1. tetragonal FeGe (space group I4/mmm): r²SCAN with spin–orbit coupling MAE/V -0.80 MJ/m³, anisotropy energy E<sub>ani</sub> -0.15 meV per magnetic atom
2. CaAg6F12 (space group P-1): r²SCAN energy above hull (E<sub>hull</sub>) 42 meV atom⁻¹, cohesive energy (E<sub>coh</sub>) 3.29 eV/atom, ρ<sub>calc</sub> 5.30 g/cc
3. Ba2Cu2Cd2S5 (space group C2/m), S vacancy, site 2a at 0 0 0: DD-RSH-CAM transition level ε(2+/0) measured from the VBM 1.40 eV, transition level ε(2+/0) measured down from the CBM 1.37 eV
4. P63/mmc CuS(0001) on P-4m2 InGaSb2(112) [zincblende (110)]: r²SCAN+rVV10 (remark: this method failed a lab check: work of separation) work of separation per unit area 0.53 J/m²
5. Cu3ErPb2Sr2O8 (space group P4/mmm): r²SCAN smallest spin wave velocity 3.8 km/s
6. tetragonal MgMnGa<sub>2</sub> (space group P4/mmm): r²SCAN with spin–orbit coupling MAE/V -0.35 MJ/m³, anisotropy energy E<sub>ani</sub> -0.14 meV per magnetic atom
7. trigonal CoPdIrO<sub>6</sub> (space group P-31c): r²SCAN+U iridium electric field gradient (V<sub>zz</sub>) 7.30 ×10²¹ V/m², Ir quadrupolar asymmetry parameter η<sub>Q</sub> 0.00
8. tetragonal Ir<sub>2</sub>ZnSn (space group I4/mmm), 193Ir Mössbauer spectrum: r²SCAN Mössbauer quadrupole splitting of iridium 2.38 mm/s, iridium electric field gradient (V<sub>zz</sub>) 15.5 ×10²¹ V/m², Ir quadrupolar asymmetry parameter η<sub>Q</sub> 0.00
9. monoclinic K<sub>2</sub>Hg<sub>2</sub>NiBr<sub>8</sub> (space group C2/m): r²SCAN+U+rVV10 Hg–Br nearest-neighbor distance 2.47 Å, Ni–Br nearest-neighbor distance 2.49 Å, K–Br nearest-neighbor distance 3.28 Å
10. monoclinic Hg<sub>2</sub>ReBr<sub>8</sub> (space group C2/m): r²SCAN+rVV10 magnetic moment 0.00 μ_B/atom
11. rhombohedral In<sub>2</sub>(CN<sub>2</sub>)<sub>3</sub> (space group R-3c), T/K = 600: r²SCAN phonon frequency below which 50% of the heat is carried 53 1/cm, phonon frequency below which 90% of the heat is carried 236 1/cm
12. orthorhombic BiInO<sub>3</sub>(010) on top of orthorhombic PbZrO<sub>3</sub>(100): r²SCAN+rVV10 with HSE06 band edges conduction band offset ΔE<sub>c</sub> (positive if lower in PbZrO<sub>3</sub>) -0.96 eV
13. tetragonal CoIr (space group I4<sub>1</sub>/amd): r²SCAN magnitude of the Ir quadrupole coupling constant 48.8 MHz, highest-frequency Ir NQR line 24.4 MHz
14. rhombohedral LaAlO<sub>3</sub> (space group R-3c), Mg substitutional on Al paired with a N substitutional on O (Mg<sub>Al</sub>–N<sub>O</sub>): r²SCAN lowest calculated energy vs. the NN pair (charge -2, separation 4.14 Å) -0.35 eV, lowest calculated energy vs. the NN pair (charge -2, separation 4.34 Å) -0.33 eV, lowest calculated energy vs. the NN pair (charge -2, separation 4.35 Å) -0.33 eV
15. orthorhombic Ba<sub>2</sub>Ge (space group Pnma), Ga substitutional on Ge (Ga<sub>Ge</sub>): HSE transition level ε(0/1-) measured from the VBM 0.25 eV, transition level ε(0/1-) measured down from the CBM 0.07 eV
16. tetragonal DyNbO<sub>4</sub>, vanadium substitutional on Nb: r²SCAN with HSE06 band edges (remark: further charges may be stable; 4f levels left out) transition level ε(2+/0) measured from the VBM 0.67 eV, transition level ε(2+/0) measured down from the CBM 4.79 eV, transition level ε(0/1-) measured from the VBM 3.91 eV, transition level ε(0/1-) measured down from the CBM 1.54 eV, transition level ε(1-/2-) measured from the VBM 4.20 eV, transition level ε(1-/2-) measured down from the CBM 1.26 eV